DFT (r2SCAN) predicts that a (11-22)-oriented surface of Ta4TiN6 (P6_322) has a work function Φ of 4.20 eV.
DFT (r2SCAN) gives a (1 1 0)-oriented surface of In9O8 (Fm-3m) a work function Φ of 4.30 eV.
DFT (r2SCAN) gives the (0001) surface of Ge2Te3 (P-31m) a work function Φ of 5.08 eV.
r²SCAN+rVV10 gives a (10-12)-oriented surface of Nb5Hf (P-3m1) a work function Φ of 4.60 eV.
DFT (r2SCAN) predicts that a (10-11)-oriented surface of Ti3ON (R-3) has a work function Φ of 2.88 eV.
DFT (r2SCAN) gives a (21-30)-oriented surface of LaS (P6_3/mmc) a work function Φ of 2.62 eV. As measured, LaS (phase not stated) has a work function of 4.15 eV (1700 K, thermionic emission).
DFT (r2SCAN) predicts that the (10-16) surface of Zr2Nb3MoB12 (P6/mmm) has a work function Φ of 4.34 eV.
DFT-PBEsol predicts that a (1 1 2)-oriented surface of TcMo2Ge (P4_2/mmc) has a work function Φ of 4.36 eV.
DFT (r2SCAN) predicts that the (100) surface of LiAg3 (I4/mmm) has a work function Φ of 3.84 eV.
DFT (r2SCAN) gives the (10-12) surface of DyCuSi (P63/mmc) a work function Φ of 3.23 eV.
DFT (r2SCAN) gives a (1 3 1)-oriented surface of Ti5HfN6 (C2/m) a work function Φ of 2.59 eV.
DFT (r2SCAN) gives a (1 0 2)-oriented surface of Be4Cu3Pt (I4/mmm) a work function Φ of 4.48 eV.
DFT (r2SCAN) predicts that a (1 1 -2)-oriented surface of NiCoFe2 (P2/m) has a work function Φ of 4.79 eV.
DFT (r2SCAN) predicts that a (2 1 1)-oriented surface of Be4Cu3Rh (Im-3m) has a work function Φ of 4.80 eV.
DFT-PBEsol gives a (1 1 -1)-oriented surface of Sc3B3N (C2/m) a work function Φ of 3.12 eV.
DFT (r2SCAN) predicts that the (110) surface of Hf2O (Pnnm) has a work function Φ of 3.50 eV.
DFT (r2SCAN) predicts that a (1 1 4)-oriented surface of Nb19Ge5 (P2/m) has a work function Φ of 3.81 eV.
DFT (r2SCAN) gives the (010) surface of RaTl (Cmcm) a work function Φ of 2.23 eV.
DFT (r2SCAN) gives a (10-12)-oriented surface of WP (P6_3/mmc) a work function Φ of 4.64 eV.
DFT (r2SCAN) gives the (11-20) surface of Na3BaCa3 (P-6m2) a work function Φ of 2.71 eV.
DFT-PBEsol predicts that the (210) surface of HoScHg (Pnma) has a work function Φ of 3.69 eV.
DFT (r2SCAN) predicts that a (1 1 0)-oriented surface of Ti3Ge (Cmcm) has a work function Φ of 3.77 eV.
DFT (r2SCAN) gives a (1 2 0)-oriented surface of TaTi2Sc7N10 (P-1) a work function Φ of 2.22 eV.
DFT (r2SCAN) predicts that the (105) surface of Sc5As4S (Immm) has a work function Φ of 3.79 eV.
DFT (r2SCAN) gives a (1 3 1)-oriented surface of Re2BaSi2 (Fddd) a work function Φ of 3.57 eV.
r²SCAN+D4 gives the (0001) surface of Hf2AsSe2 (R-3m) a work function Φ of 4.98 eV.
DFT (r2SCAN) gives a (2 1 0)-oriented surface of VIrK2O6 (Fm-3m) a work function Φ of 4.78 eV.
DFT (r2SCAN) predicts that a (2 1 2)-oriented surface of SnCuPd2 (P4/mmm) has a work function Φ of 4.55 eV.
DFT (r2SCAN) predicts that a (1 1 0)-oriented surface of Al2RuRe4Mo7 (P4/mmm) has a work function Φ of 4.74 eV.
DFT-PBEsol predicts that the (11-22) surface of YNi4B (P6/mmm) (no spin) has a work function Φ of 4.11 eV.
DFT (r2SCAN) predicts that the (20-1) surface of Zr8Tc (C2/m) has a work function Φ of 3.83 eV.
DFT (r2SCAN) gives the (100) surface of δ-TaN (Fm-3m) a work function Φ of 2.85 eV. When TaN (phase not stated) is measured, the work function is 4.3 eV (film, approximate, gate metal).